Calculated properties

We ran r2SCAN meta-GGA on a Ga-site vacancy close to the Al2SiO5/GaN(0001) interface (1.5 Å deep in GaN from interface 2, the N-polar (000-1) face of GaN in contact with Al2SiO5, 4-fold N coordinated) (remark: one site in one model; not converged with the cell's size; the same calculation in HSE06 missed its lab check) and found that its spacing of the (q/q−1) and (q+1/q) charge transition levels, U_eff = ε(q/q−1) − ε(q+1/q), at q = -2 is 0.94 eV.
We ran r2SCAN meta-GGA on molecular O2 at an interstitial site in a-Ga-Zn-O (Ga:Zn atomic ratio 5:1) (at a void-edge site hosting molecular O2 (S = 1) at q = 0, neither O coordinated to a metal) (remark: a learned potential made the glass; not checked against measurements, and a related check on crystals missed; one site in one model) and found that its effective correlation energy U_eff is -0.42 eV.
We ran r2SCAN meta-GGA on an O vacancy near the interface of HfO2/SiO2 on Si(001) (model 2) (1.1 Å into the amorphous HfO2 from interface 3, the second interface of SiO2 with HfO2, at a site bonded to 2 Hf + 1 Si) (remark: one site in one model; includes a wider rearrangement of the stack; not converged with the cell's size; a lower structure may be missing; the same calculation in HSE06 missed its lab check) and found that its spacing of the (q/q−1) and (q+1/q) charge transition levels, U_eff = ε(q/q−1) − ε(q+1/q), at q = +1 is -1.90 eV.
We ran r2SCAN meta-GGA on an Al vacancy near the interface of pseudomorphic Al0.25Ga0.75N on GaN(0001) (6.1 Å into the Al0.25Ga0.75N from interface 2, the N face, (000-1), of GaN against Al0.25Ga0.75N, at a site bonded to 4 N) (remark: one site in one model; the defect moves or rebonds away from this site; the same calculation in HSE06 missed its lab check) and found that its spacing of the (q/q−1) and (q+1/q) charge transition levels, U_eff = ε(q/q−1) − ε(q+1/q), at q = +3 is 0.84 eV.
We ran TASK on Al replacing Hf near the interface of an amorphous HfO2 layer on amorphous Al2O3 (5.5 Å deep in the a-HfO2 layer measured from interface 2, bonded to 6 O) (remark: one site in one model; involves a charge at which the stack's own anions bond to each other; the same calculation in HSE06 missed its lab check) and found that its spacing of the (q/q−1) and (q+1/q) charge transition levels, U_eff = ε(q/q−1) − ε(q+1/q), at q = 0 is -0.31 eV.
When interstitial H near the interface of nitrided SiO2 on Si(110) (9.4 Å on the Si side of interface 1, coordinated by 2 Si at charge +1 and by 1 Si at charge -1) is calculated with r2SCAN meta-GGA (remark: one site in one model; its depth differs with its charge; the same calculation in HSE06 missed its lab check), the spacing of the (q/q−1) and (q+1/q) charge transition levels, U_eff = ε(q/q−1) − ε(q+1/q), at q = 0 is -0.06 eV.
When a silicon vacancy (V_Si) in the vicinity of the Si(001)-Si4O5N2 interface (2.1 Å into the Si from interface 1, at a site bonded to 4 Si) is calculated with r2SCAN meta-GGA (remark: one site in one model; a nearby site is lower; a lower state of another sort isn't counted; a broken-symmetry spin state; the same calculation in HSE06 missed its lab check), the spacing of the (q/q−1) and (q+1/q) charge transition levels, U_eff = ε(q/q−1) − ε(q+1/q), at q = +1 is 0.18 eV, the spacing of the (q/q−1) and (q+1/q) charge transition levels, U_eff = ε(q/q−1) − ε(q+1/q), at q = 0 is 0.62 eV and the spacing of the (q/q−1) and (q+1/q) charge transition levels, U_eff = ε(q/q−1) − ε(q+1/q), at q = -1 is 0.56 eV.
When a Si vacancy near the interface of Al2O3 on Si(001) (1.8 Å into the Si from interface 2, the lower (001) face of Si against Al2O3, at a site bonded to 4 Si) is calculated with HISS (remark: one site in one model; a nearby site is lower; a lower state of another sort isn't counted; the defect moves or rebonds away from this site; includes a wider rearrangement of the stack; the carrier is trapped on other atoms nearby; the same calculation in HSE06 missed its lab check), the spacing of the (q/q−1) and (q+1/q) charge transition levels, U_eff = ε(q/q−1) − ε(q+1/q), at q = 0 is 1.92 eV and the spacing of the (q/q−1) and (q+1/q) charge transition levels, U_eff = ε(q/q−1) − ε(q+1/q), at q = -1 is 0.19 eV.